hexagonal SiGe (space group P63/mmc) by DFT (PBE) -> average volume per atom 18.4 Å³ per atom
monoclinic Sc5In2GaN8 (space group Cm), ε_[100] = +1.5%, uniaxial by PET-OMAD-S+D3(BJ) (machine-learned potential) -> average volume per atom 11.1 Å³ per atom